[PBEsol on HSE06 geometries] α-aluminum oxide [R-3c], Pt-on-Al substitution (PtAl), charge -1, spin 1, about C3 symmetry, nucleus: Al with 6 O at 1.81 to 1.99 Å, 3.59 Å from the atom with the most spin, mean of 3 alike: ²⁷Al C_Q = -4.37 MHz, spin density integrated over the atom's Voronoi cell = 0.003 electrons
[r²SCAN] amorphous In-Ga mixed oxide with a molar In-to-Ga ratio of 1:2, O atom (bonded to 3 Ga; 3.99 Å from the defect) at interstitial H (charge +1; as a hydroxyl; nearest metals Ga at 2.4 Å, In at 2.6 Å, In at 2.7 Å, In at 3.0 Å and Ga at 3.1 Å) (remark: such values missed their lab check; a learned potential made the glass): C_Q(¹⁷O) = 5.51 MHz, quadrupolar asymmetry parameter η_Q = 0.45
[HSE06] substitutional F at the O site in a-InGaZnO with In:Ga:Zn = 2:3:1, in place of an O atom that had two Ga neighbors at 1.84 and 1.87 Å and one In neighbor at 2.07 Å (remark: a learned potential made the glass; not checked against measurements; one site in one model): Fermi level, counted upwards from the conduction band minimum, at which the ion takes two electrons and parts into a neutral O vacancy and a distant ion (charge +1) = 0.12 eV
[r²SCAN] Zn2SnO4 (P4122):Ce_Sn 25%, 3.1×10²¹ cm⁻³, non-SOC calculation, ordered array of neutral impurities, host at its undoped r2SCAN lattice constants (remark: not checked against measurements): theoretical band gap E_g of the undoped host = 2.006 eV
[HSE06 ΔSCF on r2SCAN geometries] h-BN [P63/mmc], Be on B's site next to N on B's site, at the measured lattice, charge +1, atom: Be with 3 N at 1.52 to 1.62 Å, part of the defect (remark: such values missed their lab check, which had only other elements): Be 1s BE shift referenced to the beryllium-on-boron defect with charge -1 = 2.86 eV
[HSE06] In_Si point defect close to the interface of amorphous SiO2 on amorphous InGaZnO4, site in the amorphous SiO2 film, 2.1 Å off interface 2, CN = 4 (O) (remark: one site in one model): net spin polarization N↑ − N↓ in charge state +1 = 0.00 μ_B, nearest-neighbour distance of the In atom (In–O), q = +1 = 1.968 angstrom, net atomic charge on the In atom from IAO population analysis, charge state +1 = 1.35 e
[optB86b-vdW on r2SCAN geometries] Ni2Al3 [P-3m1], Ru migration by the vacancy mechanism, on Ni's site, paired with a vacancy of Ni (remark: not checked against measurements; the whole cell distorts, so it may depend on the cell's size; activation energies built on it missed their lab check): E_m in the (001) plane = 2.55 eV, upper bound on the 3D migration barrier = 2.63 eV, E_saddle,max (solute hops) − E_min (solute–vacancy pair) = 2.55 eV
[DD-PBE0] an interstitial O2 molecule in amorphous In-Ga-Zn oxide (In:Ga:Zn = 2:1:2) (remark: a learned potential made the glass; not checked against measurements; it may sooner change its charge at most sites; a lower hop is often missed; one hop doesn't show how mobile it is; the sites that gave a value needn't be typical): σ of the lowest single-hop migration energy E_m of O2 over void-adjacent sites (q = 0) = 0.67 eV